| Formula | Case | Functional | Remark | Result |
|---|---|---|---|---|
| rupture of the Si–N bond of Si(NH2)F2-N(SiH3)2 (a molecular model of silicon nitride) by the HF2⁻ anion together with the NH4⁺ cation in water | 1 M pre-complexed etchant, +3 explicit H2O, associative route | ωB97M-V/C-PCM//B3LYP-D4 | this method missed its lab check | ΔG for forming the fourth intermediate, an adduct, from the isolated reactants at 25 °C -41.2 kJ/mol; ΔG(TS5, Si-N breaking) at 25 °C relative to separated reactants -32.8 kJ/mol; product-complex free energy at 25 °C, referenced to the free reactants -100.4 kJ/mol |
| the aqueous cleavage of the Si-O bond of SiF3-OGa(OH)2(H2O) (a cluster model of a silicate of Ga) by HF2⁻ | 3 further explicit waters, etchant at 1 mol/L, associative path | r2SCAN-D4/SMD//B3LYP-D4 | this method missed its lab check; includes the metal's uptake of water; the metal may hold too few waters; forms with a further bridge, which can be much lower, were left out | ΔG for forming the fourth intermediate, an adduct, from the isolated reactants at 25 °C -31.2 kJ/mol; ΔG(TS5, Si-O breaking) at 25 °C relative to separated reactants -23.9 kJ/mol; product-complex free energy at 25 °C, referenced to the free reactants -32.4 kJ/mol |
| Si nitride Si-N bond cleavage by OH⁻ (Si(NH2)(OH)2-NH2 cluster, aqueous phase) | explicit solvation by 3 further H2O, 1 mol dm⁻³ etchant, by an associative mechanism | LC-ωPBE-D3(BJ)/SMD//B3LYP-D4 | this method missed its lab check | ΔG for forming the fourth intermediate, an adduct, from the isolated reactants at 25 °C 8.0 kJ/mol; fourth transition-state free energy with respect to infinitely separated reactants (silicon–nitrogen bond cleavage, 25 °C) 12.3 kJ/mol |
| oxidative attack of aqueous H2O2, accompanied by the F⁻ ion, on the Ge–Si bond of the SiGe model cluster Ge(SiH3)2(OH)-SiH3 | extra explicit H2O: 3, etchant: 1 M and preassociated, oxidation: multistep | r2SCAN-D4/SMD//B3LYP-D4 | this method missed its lab check | Gibbs energy of the fourth intermediate relative to the separated reactants (with the bond broken and nothing in its place, 25 °C) 35.0 kJ/mol; Gibbs energy of the fifth transition state relative to the separated reactants (Ge-O forms, O-O breaks and 3 H transfers, 25 °C) 41.9 kJ/mol; product-complex free energy at 25 °C, referenced to the free reactants -417.5 kJ/mol |
| H3PO4-assisted Si(NH2)3-NH2 + H2O reaction (aqueous Si–N cleavage, silicon nitride cluster model) | explicit solvation by 3 further H2O, 1 mol dm⁻³ etchant, by an associative mechanism | DLPNO-CCSD(T)/CBS//B3LYP-D4 plus ωB97M-V/SMD solvation | this method missed its lab check | ΔG for forming the fourth intermediate, an adduct, from the isolated reactants at 25 °C -64.2 kJ/mol; fourth transition-state free energy with respect to infinitely separated reactants (silicon–nitrogen bond cleavage, 25 °C) -24.4 kJ/mol |
| aqueous Si-O scission with H3PO4 as the etching species (SiF3-OSiH3 cluster for SiO2) | explicit solvation by 2 further H2O, 1 mol dm⁻³ etchant, by an associative mechanism | ωB97M-V/SMD//B3LYP-D4 | this method missed its lab check | ΔG for forming the fourth intermediate, an adduct, from the isolated reactants at 25 °C 35.8 kJ/mol; ΔG(TS5, Si-O breaking) at 25 °C relative to separated reactants 49.0 kJ/mol; product-complex free energy at 25 °C, referenced to the free reactants 34.0 kJ/mol |